Ca₂NbO₄ (#139) was studied in PBEsol (remark: without LO-TO splitting), where its highest zone-center phonon frequency equals 684 cm⁻¹.

In4Al3N7 (R3m) was studied in PET-OMAD-S (machine-learned potential) (remark: without LO-TO splitting), where its highest zone-center phonon frequency equals 647 cm⁻¹.